Simulation summary

PBEsol predicts that Mg3Zn3HfO8 (space group C2/m) has a static permittivity of 19.0.
HSE06 predicts that Sr2SiF8 (space group C2/m) (+3% uniaxial strain along [001], other dimensions held) has a theoretical smallest direct gap of 8.732 eV, an energy relative to the unstrained cell of 4.929 meV/atom and a uniaxial stress, positive in tension of 3.483 GPa.
PBEsol gives Ge3HfO8 (space group P2/m) an elastic Debye temperature of 637.2 K.
AM05 gives Sr6Ag3AlSn2 (space group C2) (+1% uniaxial strain along [001]) a density of states within about 0.4 eV of the Fermi level of 0.721 states/eV per atom.
LDA gives CsCaLaI6 (space group P312) (remark: doubtful: it relaxed to a cell whose proportions differ from the given one's by over 8%) a bulk modulus of 14 GPa.
PET-MAD-S 1.6 (machine-learned potential) gives NaK2Br3 (space group I4/mmm) an energy of formation of -2.00 eV per atom.
r²SCAN+SOC predicts that In2GaAs2Sb (space group P-3m1) has an energy of formation of -0.07 eV per atom.
r2SCAN predicts that ZrPtGe2 (space group P4/nmm) (on the lattice of ZrCoGe2) has a resistivity from phonons at 300 K (in the basal plane) of 19.74 μΩ cm, a resistivity from phonons at 300 K (along c) of 37.63 μΩ cm, an electron-phonon coupling constant λ of 0.540 and an electrons' mean free path at 300 K of 6.727 nm.
PET-OMat-S (machine-learned potential) gives HfPdZnSi2 (space group I-4m2) a lowest optical phonon at the zone centre (negative if imaginary) of 104.9 cm⁻¹.
B1WC predicts that ScZrTaO6 (space group P42nm) has a theoretical band gap of 4.74 eV.
PBEsol predicts that CaSb2 (space group Cmcm) has a volume of 27.1 Å³ per atom.
r2SCAN predicts that WMoCuAl9 (space group P312) has a density of states within about 0.4 eV of the Fermi level of 0.448 states/eV per atom.
PBEsol gives CaTlO6Br (space group P312) a shear modulus (Hill average) of 34.83 GPa, a Young's modulus (Hill average) of 92.39 GPa, an elastic constant C11 of 184.2 GPa, an elastic constant C12 of 113.3 GPa and an elastic constant C13 of 43.60 GPa.
optB86b-vdW gives ZrSnSe4 (space group C2/m) (remark: doubtful: it includes the strain energy of another functional's geometry) an energy of formation of -0.81 eV per atom.
DD-r²SCANH predicts that KZn4P2As (space group P4/mmm) (on the lattice of RbZn4P2As) has a theoretical band gap of 1.17 eV.
HSE06 predicts that In3GaAs3Sb (space group Pmm2) (on the lattice of In3GaP3Sb) (remark: without LO-TO splitting) has a top optical phonon of 270 cm⁻¹.